Calculated properties

Q: What does r²SCAN+U give for Br6Co7O12Te4 (C2/c, #15)?
A: The per-atom electron population of the occupied Co(3d) states is 7.2, the cobalt 3d band centre (filled states only, valence band top at zero) is -2.81 eV, the per-atom electron population of the occupied Te(5s) states is 1.4, the tellurium 5s band centre (filled states only, valence band top at zero) is -8.75 eV, the per-atom electron population of the occupied Te(5p) states is 1.9 and the tellurium 5p band centre (filled states only, valence band top at zero) is -4.63 eV.

Q: What does r²SCAN + spin-orbit coupling give for HfPt4Sb4Zr2 (I-42m, #121)?
A: The VB spin splitting is 0.00 meV, the linear-in-k valence-band spin-splitting parameter is 0.08 eV Å, the SOC-induced conduction-band spin splitting is 0.00 meV and the spin-splitting strength α in the conduction band is 0.06 eV Å.

Q: What does r2SCAN meta-GGA give for Ba2Pt2Zn (Fdd2, #43)?
A: The energy width ΔE of the hyperbolic window is 0.00 eV and the absorptive part ε2 of the interband dielectric function averaged from 800 to 2500 nm is 32.

Q: What does r²SCAN+U give for NiO14P5 (P21/c, #14)?
A: The formation energy is -2.1 eV/atom.

Task: estimate the r2SCAN meta-GGA result for B5Ir3Ta2 (Imm2, #44).
Answer: ρλ figure of merit along the worst transport axis 41.9 ×10⁻¹⁶ Ω m²

Task: estimate the r2SCAN meta-GGA result for Au3AlSn2 (Pm).
Answer: electronic DOS at the Fermi energy 0.40 per eV per atom

Q: What does r2SCAN meta-GGA give for Ga2OSc4 (P21/m, #11)?
A: The intraband plasma frequency is 1.59 eV, the root-mean-square Fermi velocity is 2.52 ×10⁵ m/s, the interconnect figure of merit ρλ is 53.1 ×10⁻¹⁶ Ω m², the lowest plasma frequency ωp is 0.98 eV, the maximum plasma frequency is 2.09 eV and the ρλ along the most favorable axis is 35.7 ×10⁻¹⁶ Ω m².

Q: What does r2SCAN meta-GGA give for AlFeHf (Amm2, #38)?
A: The NN Fe–Fe separation is 2.45 Å, the shortest Fe–Al bond length is 2.49 Å, the shortest Hf–Al bond length is 2.91 Å and the shortest Hf–Fe bond length is 2.91 Å.

Q: What does r2SCAN meta-GGA give for NbNiZn (P-62m, #189)?
A: The magnitude of the Zn quadrupole coupling constant is 7.15 MHz and the maximum zinc nuclear quadrupole resonance (NQR) frequency is 1.92 MHz.

Task: estimate the r2SCAN meta-GGA result for BiMgO5P (P21/c, #14).
Answer: magnitude of the Mg quadrupole coupling constant 4.26 MHz, maximum magnesium nuclear quadrupole resonance (NQR) frequency 1.14 MHz, main component Vzz of the EFG tensor at P -0.68 ×10²¹ V/m² and (Vxx − Vyy)/Vzz at the P site 0.47

Task: estimate the r²SCAN+U result for CoFeSbO6 (P-31c).
Answer: energy separation between the spin-up and spin-down valence band maxima 0.22 eV and opposite-spin CBM relative to the overall CBM 0.70 eV

Task: estimate the r²SCAN + spin-orbit coupling result for FO3RbSe (Pnma, #62).
Answer: r²SCAN bandgap including SOC 4.34 eV

Task: estimate the r2SCAN meta-GGA result for H3LiMn (Pmmn, #59).
Answer: intraband plasma frequency 2.00 eV, root-mean-square Fermi velocity 2.63 ×10⁵ m/s, interconnect figure of merit ρλ 40.2 ×10⁻¹⁶ Ω m², lowest plasma frequency ωp 1.00 eV, maximum plasma frequency 2.71 eV and ρλ along the most favorable axis 24.9 ×10⁻¹⁶ Ω m²

Q: What does r²SCAN+rVV10 give for Cs2NaGdSb2 (Ibam)?
A: The shortest Gd–Sb bond length is 3.05 Å, the shortest Na–Sb bond length is 3.25 Å and the shortest Cs–Sb bond length is 3.91 Å.

Task: estimate the r²SCAN+rVV10 result for AuCl2 (P-1, #2).
Answer: Bader partial charge averaged over Au sites 0.64 e and Bader partial charge averaged over Cl sites -0.32 e

Q: What does HSE06 hybrid DFT give for AgH2InO8P2 (P21/c, #14)?
A: The theoretical Eg is 4.4 eV.